Calculated properties

isolated system of one neutral scandium atom and one neutral lanthanum atom, lowest electronic state found, head-on collision, by centre-of-mass energy
functional: scalar-relativistic CCSD(T)
remark: not checked against measurements
minimum internuclear distance at a collision energy of 1 eV: 2.049 Å
minimum internuclear distance at a collision energy of 3 eV: 1.924 Å
minimum internuclear distance at a collision energy of 10 eV: 1.709 Å
minimum internuclear distance at a collision energy of 100 eV: 1.135 Å
minimum internuclear distance at a collision energy of 300 eV: 0.868 Å
minimum internuclear distance at a collision energy of 1000 eV: 0.611 Å

the aqueous conversion of [Mn(SO4)2(H2O)4]²⁻ (octahedral, sextet, ligand bound by 2 sulfuryl O) to [Mn(SO4)2(H2O)3]²⁻ (octahedral, sextet, ligand bound by 3 sulfuryl O), balanced by liquid water; ligand, in any protonation state: sulfate
functional: PBE0-D3(BJ)/SMD//B3LYP-D4 with no outer waters
remark: not checked against measurements
standard Gibbs energy change (ΔG°, 25 °C): 7.0 kJ/mol

OH-terminated α-cristobalite SiO$_{2}$(101) bearing 4.9 single Si–OH groups per square nanometer, Al atom (in CH4Al; bonded to H and C, and to 2 O of the surface) of the adsorbed product of the step O-AlMe(OiPr)* → O-AlHMe* + Me2C=O (earlier: AlMe2(OiPr) monomer binds at O-H and loses Me as CH4), coverage 0.61 per nm²
functional: PBEsol ΔSCF on r2SCAN+rVV10 geometries
remark: its lab check passed, but had no case like this; its calibration, in a metal, may not carry over; the product may have lower forms
BE(Al 2p3/2) relative to E$_{vac}$ of the surface prior to adsorption (single-line experimental calibration): 79.21 eV

amorphous ternary oxide containing indium and zinc in a mole ratio of 1 to 1, O atom (bonded to 2 In and 2 Zn; 2.68 Å from the defect) at interstitial H (charge -1; as H on metal; nearest metals In at 1.9 Å, In at 2.0 Å, In at 2.6 Å, In at 3.2 Å and In at 3.5 Å)
functional: r²SCAN
remark: not checked against measurements; a learned potential made the glass; usually not the lowest form at this charge; without the cell's charged background, about 0.2 eV higher per unit of positive charge; with the core hole its sign may differ
initial-state O 1s core-level shift (CLS) from the mean O binding energy in the defect-free film: -0.23 eV
initial-state contribution to the O 1s binding energy shift, referenced to the same atom with no defect present: -0.14 eV

gas-phase DEA pathway of Fe(CO)$_{4}$(PF$_{3}$) with Fe(CO)$_{3}$(PF$_{3}$)⁻ as the ionic fragment and CO as the neutral fragment
functional: B2GP-PLYP-D3(BJ)//ωB97X-D3(BJ)
remark: not checked against measurements; the double hybrid and the other functionals disagree; spin-contaminated
thermochemical onset at 0 K: 0.90 eV

tetragonal ordered Ge$_{0.25}$Si$_{0.75}$ (space group P$\bar{4}$m2, no. 115), P at an interstitial site (P$_{i}$), an ordered alloy
functional: HSE06
remark: a lower state may be missing; a charge may not be stable; unreliable, as a larger cell changes the relaxation energy greatly; this method missed its lab check on levels
relaxation energy E$_{rel}$ (hole capture, initial charge 0): 0.53 eV
mean phonon energy ħω for hole capture at q = 0: 20 meV

monoclinic Ga$_{2}$O$_{3}$, N-vacancy pair (NO–VGa), on the Ga site with 4 O neighbours at a mean 1.84 Å and the O site with 3 Ga neighbours at a mean 1.87 Å, net spin 0 μB at charge +2 and 1 μB at charge +1
functional: r2SCAN + one-dimensional multiphonon theory with HSE06 coupling
remark: one charge is never the lowest (negative U); the same atoms are lower as another defect; it has rearranged away from the named sites; from an extrapolated curve; such values missed their lab check badly, and real capture can be far faster
direct MPE electron capture cross section at 300 K (initial charge +2): 1.6e-14 cm²

amorphous In-Ga-Zn oxide (In:Ga:Zn = 1:4:1), Ga atom (bonded to 5 O at 1.84 to 2.11 Å), defect-free, quenched sample 6
functional: r2SCAN with semicore states
remark: such values missed their lab check; a learned potential made the glass
quadrupole interaction constant C_Q of the ⁷¹Ga nucleus: 20.5 MHz

F-43m phase of BAs with Zn-for-B substitution at 6.25% of the B positions (doping level 2.3×10²¹ cm⁻³), periodic array of neutral dopants, at the undoped r2SCAN lattice, no spin-orbit coupling
functional: LAK on r2SCAN geometries
remark: the same calculation in HSE06 missed its lab check
Drude effective mass for an equal density of holes in the rigid bands of the undoped host: 0.388 mₑ
unscreened ħω_p (undoped host, rigid bands, same hole concentration): 2.85 eV

NbN (space group Fm-3m), under a constant hydrostatic tension of 2 GPa, in tension along [100], other stresses relaxed, stress and strain counted from the hydrostatic state
functional: r²SCAN
remark: in r2SCAN the structure is unstable, or nearly so, even before it's strained
lateral strain in the [010] direction at 1% elongation: -0.2 %
lateral strain in the [010] direction at 2.5% elongation: -0.4 %
lateral strain in the [010] direction at 5% elongation: -0.9 %
lateral strain in the [010] direction at 7.5% elongation: -1.3 %
lateral strain in the [010] direction at 10% elongation: -1.7 %
lateral strain in the [010] direction at 12.5% elongation: -2.1 %

amorphous Ga-Zn oxide (Ga:Zn = 1:2), O atom (bonded to 1 Ga and 3 Zn; to 1 Ga and 2 Zn without the defect; 3.00 Å from the defect) at interstitial H (charge -1; as H on metal; nearest metals Ga at 1.5 Å, Ga at 2.6 Å, Zn at 2.9 Å, Zn at 3.0 Å and Ga at 3.1 Å)
functional: r²SCAN
remark: such values missed their lab check; a learned potential made the glass; usually not the lowest form at this charge; includes a lasting rearrangement of the glass
NQCC C_Q for ¹⁷O: -3.00 MHz
EFG asymmetry parameter η: 0.67

gaseous RuOF2, name: difluorooxoruthenium
functional: G0W0@ωB97X-D3(BJ)//ωB97X-D3(BJ)
remark: not checked against measurements
binding energy of occupied level 7 counted down from the HOMO, degenerate levels counted once: 16.7 eV
binding energy of occupied level 8 counted down from the HOMO, degenerate levels counted once: 17.6 eV
binding energy of occupied level 9 counted down from the HOMO, degenerate levels counted once: 17.6 eV
binding energy of occupied level 10 counted down from the HOMO, degenerate levels counted once: 31.3 eV
binding energy of occupied level 11 counted down from the HOMO, degenerate levels counted once: 35.8 eV